Simulation summary

## AlInGa2As3Sb (Amm2), +4.5% equibiaxial strain in (001), other strain components zero
DFT-PBEsol results
remark: without LO-TO splitting
top zone-centre optical mode: 282 cm⁻¹